DFT results

ordered Si0.5Ge0.25Sn0.25 (R3m), aluminum atom occupying a silicon lattice site (Al(Si)) (next to 1 Ge and 3 Sn), substitution level 1/14 by r2SCAN+SOC (remark: doubtful: it includes the strain energy of another functional's geometry) => energy of substitution 0.5 eV
Y2Sc3N5 (C2/m), hafnium atom occupying a scandium lattice site (Hf(Sc)) (site 1 of 2), substitution level 1/9 by DFT-PBEsol (remark: doubtful) => energy of substitution -0.9 eV
CdZnSSe (P3m1), Cl substituting for Se, 1 in 9 by DFT-r2SCAN => energy of substitution 0.6 eV
AlN (F-43m), Sc substituting for Al, 1 in 27 by DFT-r2SCAN (remark: doubtful) => energy of substitution 0.3 eV
SnCuO2 (P4mm), magnesium atom occupying a copper lattice site (Mg(Cu)), substitution level 1/8 by SevenNet-0 (machine-learned potential) (remark: doubtful: it includes the strain energy of another functional's geometry) => energy of substitution -3.4 eV
ordered Ge0.4Si0.6 (Imm2), antimony atom occupying a germanium lattice site (Sb(Ge)) (site 2 of 4), substitution level 1/12 by DFT-PBEsol (remark: doubtful) => energy of substitution 0.9 eV
TiTaC2 (R-3m), nitrogen atom occupying a carbon lattice site (N(C)), substitution level 1/14 by DFT-PBEsol => energy of substitution -1.5 eV
C54 titanium disilicide, arsenic atom occupying a silicon lattice site (As(Si)), (001)-oriented, in-plane biaxial strain of +2.4%, 1 of 24 sites doped by DFT-PBE => energy of substitution -0.1 eV
ordered GaAs0.5Sb0.5 (P3m1), phosphorus atom occupying an arsenic lattice site (P(As)) (site 3 of 3), substitution level 1/9 by DFT-PBEsol (remark: doubtful) => energy of substitution 0.0 eV
CdHgZnS3 (P3m1), Cu substituting for Zn, under +2% of biaxial strain in the (0001) plane (on the ordered crystal's own axes), 1 in 4 by PET-OMat-S (machine-learned potential) => energy of substitution 1.6 eV
germanium, indium substitutional (In(Ge)), substitution level 1/32 by DFT-PBEsol => energy of substitution 0.6 eV
AuLi3 (Fm-3m), Ag substituting for Au, 1 in 8 by SevenNet-l3i5 (machine-learned potential) => energy of substitution 1.0 eV
B20 cobalt monosilicide, manganese atom occupying a cobalt lattice site (Mn(Co)), substitution level 1/16 by DFT-PBEsol => energy of substitution 0.7 eV
CuAl3 (P4/mmm), cadmium atom occupying an aluminum lattice site (Cd(Al)) (next to 12 Al), substitution level 1/24 by PBEsol+D3(BJ) (remark: doubtful: it includes the strain energy of another functional's geometry) => energy of substitution 0.7 eV
ordered Hf0.5Zr0.5C (R-3m), boron atom occupying a carbon lattice site (B(C)), substitution level 1/14 by DFT-PBE (remark: doubtful: it includes the strain energy of another functional's geometry) => energy of substitution 1.2 eV
HfTiNi2Sn2 (Pmn21), arsenic atom occupying a tin lattice site (As(Sn)) (next to 4 Hf, 4 Ni and 2 Ti), substitution level 1/8 by r2SCAN+SOC (remark: doubtful: it includes the strain energy of another functional's geometry) => energy of substitution -0.2 eV
Cu2O (Pn-3m), N substituting for O, 1 in 8 by DFT-PBEsol => energy of substitution 2.3 eV
SnSi5C6 (P3m1), indium atom occupying a tin lattice site (In(Sn)), substitution level 1/4 by DFT-PBEsol (remark: doubtful) => energy of substitution 0.7 eV
manganese monotelluride (P63/mmc), aluminum atom occupying a manganese lattice site (Al(Mn)), substitution level 1/18 by MACE-MPA-0 (machine-learned potential) => energy of substitution -0.1 eV
Mo4S3Te5 (Pm), Br substituting for S (site 1 of 3), 1 in 6 by PET-MAD-S 1.6 (machine-learned potential) (remark: doubtful: it includes the strain energy of another functional's geometry) => energy of substitution 1.3 eV
triberyllium diphosphide (Ia-3), magnesium atom occupying a beryllium lattice site (Mg(Be)), substitution level 1/24 by r2SCAN+D3(BJ)-ATM => energy of substitution -0.2 eV
AlBN2 (P-4m2), Pb substituting for Al, 1 in 8 by DFT (LDA) (remark: doubtful: it includes the strain energy of another functional's geometry) => energy of substitution 8.6 eV
Ta3NbS7Se (P3m1), chlorine atom occupying a selenium lattice site (Cl(Se)), substitution level 1/4 by r2SCAN+D3(BJ) (remark: doubtful: the cells may differ in a second way, such as a distortion that only some of them made, so their differences needn't come from the stated change) => energy of substitution -1.4 eV
γ-HMnO2 (P21/c), fluorine atom occupying an oxygen lattice site (F(O)) (3-fold site), substitution level 1/16 by DFT (LDA) (remark: doubtful: it includes the strain energy of another functional's geometry) => energy of substitution 0.3 eV